DFT results

CoNiCuGe (F-43m, no. 216)
functional: r²SCAN
real part of the relative permittivity at 633 nm: -4.8
dielectric loss factor ε″ at 633 nm wavelength: 15

La6SbP3S2 (C2/m)
functional: r²SCAN+rVV10
real part of the relative permittivity at 633 nm: 7.0
dielectric loss factor ε″ at 633 nm wavelength: 4.2

BaPt3GeP (Cmcm, no. 63)
functional: r²SCAN
real part of the relative permittivity at 633 nm: 5.6
dielectric loss factor ε″ at 633 nm wavelength: 15

Cu12Al3Si (P4/mmm)
functional: r²SCAN
real part of the relative permittivity at 633 nm: -10
dielectric loss factor ε″ at 633 nm wavelength: 7.4

NdNi2In (Pmma)
functional: r²SCAN
real part of the relative permittivity at 633 nm: -2.1
dielectric loss factor ε″ at 633 nm wavelength: 18

SrZrCu4Al2 (P-6m2)
functional: r²SCAN
real part of the relative permittivity at 633 nm: 1.7
dielectric loss factor ε″ at 633 nm wavelength: 17

ordered Hf0.5Ti0.5Si (P21/m, no. 11)
functional: r²SCAN
real part of the relative permittivity at 633 nm: 1.5
dielectric loss factor ε″ at 633 nm wavelength: 18

Mg5Cu4Ag (P4/mmm, no. 123)
functional: r²SCAN
real part of the relative permittivity at 633 nm: -20
dielectric loss factor ε″ at 633 nm wavelength: 25

BaNi3Cu2 (P6/mmm, no. 191)
functional: r²SCAN
real part of the relative permittivity at 633 nm: -0.59
dielectric loss factor ε″ at 633 nm wavelength: 22

Sc2AsSe (P63/mmc, no. 194)
functional: r²SCAN
real part of the relative permittivity at 633 nm: 5.3
dielectric loss factor ε″ at 633 nm wavelength: 7.1

Sr2Ag3In6 (P-62m, no. 189)
functional: r²SCAN
real part of the relative permittivity at 633 nm: -7.9
dielectric loss factor ε″ at 633 nm wavelength: 22

Sr3Cu4As4 (P-3m1, no. 164)
functional: r²SCAN
real part of the relative permittivity at 633 nm: 12
dielectric loss factor ε″ at 633 nm wavelength: 8.4

LuFe2Si2 (I4/mmm, no. 139)
functional: r²SCAN
real part of the relative permittivity at 633 nm: 1.3
dielectric loss factor ε″ at 633 nm wavelength: 15

MgHfZr2N (P4/mmm, no. 123)
functional: r²SCAN
real part of the relative permittivity at 633 nm: 1.6
dielectric loss factor ε″ at 633 nm wavelength: 18

Li2Sr3 (P42/mnm, no. 136)
functional: r²SCAN
real part of the relative permittivity at 633 nm: -8.5
dielectric loss factor ε″ at 633 nm wavelength: 2.6

Sr2Pd4PtSn3 (P-4m2, no. 115)
functional: r²SCAN
real part of the relative permittivity at 633 nm: -7.7
dielectric loss factor ε″ at 633 nm wavelength: 12

Ag6Sn (R-3m, no. 166)
functional: r²SCAN
real part of the relative permittivity at 633 nm: -12
dielectric loss factor ε″ at 633 nm wavelength: 12

BaGa2H2 (P-3m1, no. 164)
functional: r²SCAN
real part of the relative permittivity at 633 nm: 7.8
dielectric loss factor ε″ at 633 nm wavelength: 9.9

Li9Ge4 (Cmcm, no. 63)
functional: r²SCAN
real part of the relative permittivity at 633 nm: 1.7
dielectric loss factor ε″ at 633 nm wavelength: 7.7

ScCo2GeC (Cmcm)
functional: r²SCAN
real part of the relative permittivity at 633 nm: 1.9
dielectric loss factor ε″ at 633 nm wavelength: 18

Ta2V3Si (P63/mmc, no. 194)
functional: r²SCAN
real part of the relative permittivity at 633 nm: -2.5
dielectric loss factor ε″ at 633 nm wavelength: 29

Y3Ir2Ge4 (C2/m, no. 12)
functional: r²SCAN
real part of the relative permittivity at 633 nm: 4.4
dielectric loss factor ε″ at 633 nm wavelength: 16

HfIr3B4 (P63/m, no. 176)
functional: r²SCAN
real part of the relative permittivity at 633 nm: 17
dielectric loss factor ε″ at 633 nm wavelength: 18

TiSnSe2 (R-3m)
functional: r²SCAN
real part of the relative permittivity at 633 nm: -0.95
dielectric loss factor ε″ at 633 nm wavelength: 13

Pd7GaTe2 (I4/mmm, no. 139)
functional: r²SCAN
real part of the relative permittivity at 633 nm: -12
dielectric loss factor ε″ at 633 nm wavelength: 21

HfNbIr2 (P4/mmm, no. 123)
functional: r²SCAN
real part of the relative permittivity at 633 nm: 10
dielectric loss factor ε″ at 633 nm wavelength: 21

Zr4Ga3Ge (Pmm2, no. 25)
functional: r²SCAN
real part of the relative permittivity at 633 nm: 5.4
dielectric loss factor ε″ at 633 nm wavelength: 17

Sc4P3 (I-43d)
functional: r²SCAN
real part of the relative permittivity at 633 nm: 3.8
dielectric loss factor ε″ at 633 nm wavelength: 10

HfNb2Ge (Cmcm, no. 63)
functional: r²SCAN
real part of the relative permittivity at 633 nm: -3.1
dielectric loss factor ε″ at 633 nm wavelength: 23

LiHg2I (Cmcm, no. 63)
functional: r²SCAN+rVV10
real part of the relative permittivity at 633 nm: -0.43
dielectric loss factor ε″ at 633 nm wavelength: 15

TiTa3Nb3 (P21/m, no. 11)
functional: r²SCAN
real part of the relative permittivity at 633 nm: -3.8
dielectric loss factor ε″ at 633 nm wavelength: 10

Y5Sn13 (Immm, no. 71)
functional: r²SCAN
real part of the relative permittivity at 633 nm: -9.1
dielectric loss factor ε″ at 633 nm wavelength: 24